Calculated properties

## orthorhombic antipolar Hf0.5Zr0.5O2 (space group No. 61, Pbca) containing gadolinium on 12.5% of its cation sites and charge-balancing oxygen vacancies on 3.12% of its O sites, coherent with the (001) plane of the polar phase at 0% biaxial strain, in its own most stable orientation, one SQS supercell (Hf14Zr14Gd4O62)
r2SCAN+rVV10 results
mean Bader charge on Gd atoms: 2.21 e
mean Bader charge on Hf atoms: 2.72 e
mean Bader charge on Zr atoms: 2.68 e
mean Bader charge on O atoms: -1.36 e

## fluorinated monoclinic ZrO2(001), with 7.5 bridging F per nm², after replacing 5.6 O per nm² by 2 F each, removal of one surface atom as ZrF4(g), cell area 1.07 nm²
r2SCAN+rVV10 results
remark: not checked against measurements; an upper bound
removal energy at the easiest site found, with any ligands taken from the surface: 3.69 eV

## interstitial H in amorphous In-W-O with an In/W atomic ratio of 5/1, average over sites
HISS + transition-state theory with r2SCAN prefactors results
remark: a learned potential made the glass; not checked against measurements
log₁₀ Γ (Γ in s⁻¹), minimum-barrier O-to-O proton hop, charge +1, T = 100 °C: 2.3

## the aqueous cleavage of the Ge-O bond of Ge(OH)3-OGe(OH)3 (a cluster model of GeO2) by water, 2 further explicit waters, in pure water, associative path
LC-ωPBE-D3(BJ)/SMD//B3LYP-D4 results
remark: this method missed its lab check
Gibbs free energy of association of the separated reactants into the reactant complex at 25 °C: 10.7 kJ/mol
G_rel of the 1st TS (forming Ge–O bond, 25 °C, zero at separated reactants): 37.6 kJ/mol
ΔG of the first intermediate (adduct) vs. separated reactants at 25 °C: 31.4 kJ/mol
free energy of intermediate 2 (an adduct) with respect to the isolated reactants at 25 °C: 63.3 kJ/mol
ΔG(separated reactants → product complex) at 25 °C: 12.9 kJ/mol

## zinc-blende GaAs, Ga vacancy complexed with a Te atom occupying an As lattice site, charge -2, atom: Ga with 3 As at 2.44 to 2.45 Å and 1 Te at 2.63 Å, 2.6 Å from the defect
HSE06 ΔSCF on r2SCAN geometries results
remark: such values missed their lab check, which had only other elements; one k-point can split like atoms by about 0.3 eV
Ga 2p core-level binding energy shift from the defect-free crystal: -0.31 eV

## AuAl2 [Fm-3m], free-standing 0.5 nm thick (100) film, 3 atomic layers, both faces Al-terminated
DFT (r2SCAN) results
density of states at the Fermi level: 0.707 states/(eV atom)

## incoming H atom adsorbed on Mo(321) with 7.2 Cl per nm² already on the surface, A = 1.11 nm²
optB88-vdW//rev-vdW-DF2 results
remark: the same calculation in rev-vdW-DF2 missed its lab check on clean surfaces
reaction energy of formation from gaseous H2: -0.52 eV
ΔE_ads relative to the clean surface (positive = weaker adsorption): 0.23 eV

## NiCl2/Al(CH3)2Cl/H2 thermal ALD of NiAl (dosed in that order) on Al-terminated NiAl(100), doses: 10 Pa for 2 s then 100 Pa for 10 s then 100 Pa for 10 s, with 5 s purges
a mean-field microkinetic model on rev-vdW-DF2 (worse than guessing on published processes) results
remark: this model missed its lab check; growth may be false or begin too cold, as the functionals may put it too far downhill; growth from the precursor alone may be false; saturation is unsure, as dense layers rebuild the surface; no growth of NiAl, with solid C favoured; growth may be false, as a reactant would probably just condense; a gap in growth may be false, as a full layer can jam in the model
net Al growth per cycle at 200 °C: 0.073 atoms/nm²
net Ni growth per cycle at 200 °C: 0.042 atoms/nm²

## gaseous GeCl2(OMe), name: dichloro(methoxo)germanium
binary-encounter-Bethe (BEB) theory on G0W0 levels//ωB97X-D3(BJ) results
remark: not checked against measurements
electron-impact total ionization cross section (TICS) at 70 eV: 14.6 Å²
electron-impact total ionization cross section (TICS) at 100 eV: 14.1 Å²
electron-impact total ionization cross section (TICS) at 200 eV: 11.1 Å²
electron-impact total ionization cross section (TICS) at 500 eV: 6.41 Å²
electron-impact total ionization cross section (TICS) at 1000 eV: 3.86 Å²

## 4H-SiC, Ti atom occupying a Si lattice site complexed with a C antisite on the Si site, global-minimum configuration found for each charge state
DD-r2SCAN results
remark: not checked against measurements
minimum principal component of the elastic dipole tensor, charge state -1, Fermi level at the valence band maximum (positive for expansion): -8.5 eV
second-largest principal value of the elastic dipole tensor P_ij at q = -1 with the Fermi level at the valence band edge (positive sign for expansion): -4.7 eV
largest principal elastic dipole component, q = -1, Fermi level referenced to and set at the VBM (positive sign for lattice dilation): 1.1 eV

## second transition state in the aqueous cleavage of the Si-O bond of Si(OH)3-OH by HF, 4 further explicit waters, etchant at 1 mol/L, associative path; at this point: H transfer
ωB97M-V/SMD//B3LYP-D4 results
WBI(Si–O_leaving): 0.48
IAO net charge q(Si) of the central atom: 1.92 e
IAO charge q(O) of the leaving atom: -0.80 e

## 5-layer-thick WSe2 nanosheet stacked in the order AbA, CaC, AbA, CaC, AbA, stacking notation starts at the bottom, capitals mark anions
optB86b-vdW results
remark: not checked against measurements; sensitive to the choice of valence shells
interlayer binding energy per interface: 24.82 meV/Å^2

## luzonite Ga3AlAs4 [#215], Bi atom occupying an Al lattice site, atomically ordered alloy
DD-RSH-CAM results
highest stable charge state: 2 e
lowest charge state that is stable: 0.00 e

## Ag(111) under 1.5% of biaxial tension
r2SCAN+rVV10 results
d-band centre of top-layer Ag with respect to E_F: -4.40 eV

## gas-phase proton-transfer reaction GeCl4 + PH3 → GeCl3PH2 + HCl
transition-state theory with Eckart tunneling on PW6B95-D3(BJ)//ωB97X-D3(BJ) results
remark: the same calculation in ωB97M-V missed its lab check on rates
log10 of the high-pressure-limit rate constant (cm³ molecule⁻¹ s⁻¹) at 100 °C: -32.5
log10 of the high-pressure-limit rate constant (cm³ molecule⁻¹ s⁻¹) at 200 °C: -28.4
log10 of the high-pressure-limit rate constant (cm³ molecule⁻¹ s⁻¹) at 300 °C: -25.6
log10 of the high-pressure-limit rate constant (cm³ molecule⁻¹ s⁻¹) at 400 °C: -23.6

## 2H-AlN, O atom occupying a N lattice site complexed with a Ga atom occupying an Al lattice site, charge 0, spin 1/2, about Cs symmetry, nucleus: N with 3 Al at 1.86 to 1.88 Å and 1 Ga at 1.97 Å, 1.97 Å from the atom with the most spin
PBEsol on HSE06 geometries results
remark: this charge is never the stable one
isotropic hyperfine parameter A_iso of ¹⁴N: 38.5 MHz
dipolar hyperfine coupling T of ¹⁴N (A∥ = A_iso + 2T): 4.01 MHz
C_Q(¹⁴N): 1.04 MHz
Voronoi spin population of the atom: 0.093 electrons

## ZnO:Hf with compensating cation vacancies, layered hexagonal with the layers fixed flat, cation-site fractions 4.17% Hf and 4.17% vacant, fully relaxed, single Zn44Hf2O48 SQS
r2SCAN+rVV10 results
remark: not checked against measurements
E − E_wz: 71.1 meV per formula unit

## amorphous In-Ga mixed oxide with a molar In-to-Ga ratio of 3:1, In atom (bonded to 6 O; to 5 O without the defect; 2.59 Å from the defect) at interstitial H (charge +1; as a hydroxyl; nearest metals In at 2.6 Å, In at 2.6 Å, In at 2.6 Å, In at 2.8 Å and In at 3.2 Å)
DFT (r2SCAN) results
remark: such values missed their lab check, which had only other elements; a learned potential made the glass; includes a lasting rearrangement of the glass
quadrupole coupling constant C_Q of ¹¹⁵In: 392 MHz
electric-field-gradient (EFG) asymmetry η: 0.29

## cubic Y2O3, Sn atom occupying an Y lattice site, 6-fold O-coordinated Y site, mean distance 2.28 Å, total magnetic moment 1 μB for q = -2 and 0 μB for q = -3
r2SCAN + one-dimensional multiphonon theory with HSE06 coupling results
remark: one charge is never the lowest (negative U); depends on where the coupling is taken; such values missed their lab check badly, and real capture can be far faster
electron capture cross-section σ_n at 300 K via direct multiphonon emission, defect charge q = -2 before capture: 7e-24 cm²

## reaction Ru(acac)2(CO)2(g) + 4 Al(CH3)2Cl(g) + 2 H2(g) → RuAl2(s) + 2 Al(CH3)Cl2(g) + CH3CCC(CH3)O(g) + CH3CHO(g) + CH3CCH(g) + 2 CO(g) + 6 CH3(g) + 2 H2O(g), acac: acetylacetonate
rev-vdW-DF2 results
remark: this method missed its lab check, putting depositions too far uphill
ΔE_elec of reaction: 15.00 eV
reaction free energy ΔG(T = 200 °C, p_i = 1 bar for each gas): 8.48 eV
reaction free energy ΔG(T = 300 °C, p_i = 1 bar for each gas): 7.25 eV
reaction free energy ΔG(T = 400 °C, p_i = 1 bar for each gas): 6.04 eV

## a-WO3, one N2 molecule, in the limiting constriction of one cell, whose centre lies 2.89 Å from the nearest atom of the undistorted network, shortest contact 3.00 Å for N···O
PBE0-D3(BJ) on r2SCAN+rVV10 geometries results
remark: not checked against measurements; a learned potential made the glass; its cells are open ones, with large voids; what the saddle joins is unconfirmed; a lower path may be missing; counted from a lower form of the glass; the top is approximate, as no saddle converged
E_TS − E_min for diffusion (TS: highest point of the easiest path through the glass, min: lowest-energy site): 0.02 eV

## perovskite BaZrO3 with 1 Bi for Ba and 1 K for Ba in 8 formula units, lowest arrangement found, stress-free, space group Pm
r2SCAN+rVV10 results
remark: not checked against measurements
average length of the bonds to barium: 2.922 Å
minimum first-shell bond length R_min of Ba: 2.736 Å
effective CN of Ba atoms: 11.2
maximum displacement of barium atoms from their ideal sites: 0.20 Å
average length of the bonds to potassium: 2.977 Å
minimum first-shell bond length R_min of K: 2.886 Å

## Mn substituting for Si at the Σ5 (310)[001] symmetric tilt grain boundary in fluorite NiSi2, one solute atom per 0.92 nm²
DFT-PBEsol results
remark: not checked against measurements; may depend strongly on the coverage; the fracture surfaces are metastable; the cut leaves faces that lie above the crystal's plain ones
ΔW_sep per solute atom (Rice-Wang), as-cleaved solute site, negative for embrittlement: 0.37 eV

## HCl on the Al/Rh-terminated (110) surface of RhAl at an initial P coverage of 7.9 atoms nm⁻², A = 1.01 nm²
rev-vdW-DF2 results
remark: the layer has a lower arrangement that the search missed; the search may have missed a lower arrangement of the layer
total net Bader charge summed over the adsorbate atoms: -0.09 e
ΔΦ_ads: 0.07 eV
ω_max of the adsorbate (harmonic): 2203 1/cm